Crystal	Symmetry	Method	Computed E$_{g}$ [eV]	experiment
thallium manganese telluride Tl$_{2}$Mn$_{3}$Te$_{6}$	C2/m, #12	r²SCAN	0.00	-
Ag$_{2}$ZnSiTe$_{4}$	I$\bar{4}$, #82	an optimally tuned hybrid with spin-orbit coupling	1.55	-
Zn3AlRhO6	R3m	HSE06	2.85	-
Cs$_{2}$AgSbCl$_{6}$ double perovskite	-	HSE06	2.15	-
Li4OsH6	R-3c	r²SCAN	3.17	-
thallium vanadium oxide TlV$_{3}$O$_{9}$	C2/c, #15	DD-r2SCANH with spin-orbit coupling	4.79	-
NaLaScSbO6	P21	HSE06	5.92	-
Ba2InTaO6	Fm-3m	DD-r2SCANH with spin-orbit coupling	6.76	-
BaSi$_{2}$O$_{5}$	Pnma, #62	HSE06	6.60	-
Ag$_{2}$Ga$_{2}$SeS$_{3}$	C2, #5	HSE06	2.07	-
magnesium indium telluride Mg$_{2}$In$_{2}$Te$_{5}$	P$\bar{3}$m1, #164	HSE06	1.12	-
zirconium tin telluride ZrSnTe$_{4}$	Cmc2$_{1}$, #36	HSE06	0.52	-
CuGeAsTe	I2$_{1}$2$_{1}$2$_{1}$, #24	HSE06	0.49	-
Li$_{2}$HgSiTe$_{4}$	I$\bar{4}$2m, #121	DD-r2SCANH with spin-orbit coupling	1.50	-
calcium indium oxide CaIn$_{2}$O$_{4}$	Fd$\bar{3}$m, #227	HSE06	3.56	CaIn2O4 (Pnma): band gap 3.2 eV (powder, approximate, RuO2-loaded photocatalyst)
Pb$_{7}$SeCl$_{12}$	R$\bar{3}$, #148	r2SCAN+rVV10	2.98	-